First-principles data

[r2SCAN] indium arsenide in No. 216, under a constant hydrostatic pressure of 8 GPa, in tension along [100], other stresses relaxed, stress and strain counted from the hydrostatic state: σ_true (tension, ε = 1%) = 0.49 GPa, σ_true (tension, ε = 2.5%) = 1.28 GPa, σ_true (tension, ε = 5%) = 2.77 GPa, σ_true (tension, ε = 7.5%) = 4.48 GPa, σ_true (tension, ε = 10%) = 6.30 GPa, σ_true (tension, ε = 12.5%) = 8.27 GPa
[RPBE] cobalt aluminide in No. 221, in tension along [110], other stresses relaxed: σ_true (tension, ε = 1%) = 2.75 GPa, σ_true (tension, ε = 2.5%) = 6.77 GPa, σ_true (tension, ε = 5%) = 12.8 GPa, σ_true (tension, ε = 7.5%) = 18.0 GPa, σ_true (tension, ε = 10%) = 22.3 GPa